Task: estimate the r2SCAN meta-GGA result for an O atom (bonded to 1 In, 2 Ga and 1 Zn; 2.71 Å from the defect) at an O vacancy (charge 0; the missing O was bonded to 3 In and 1 Zn; nearest metals In at 1.4 Å, In at 2.0 Å, In at 2.7 Å, Zn at 2.7 Å and Ga at 3.1 Å) in amorphous InGaZnO4 cooled from the melt at 3 K/ps (remark: such values missed their lab check; a learned potential made the glass; it may ionize in a larger cell).
Answer: oxygen-17 quadrupolar coupling C_Q 2.97 MHz and EFG asymmetry parameter η 0.37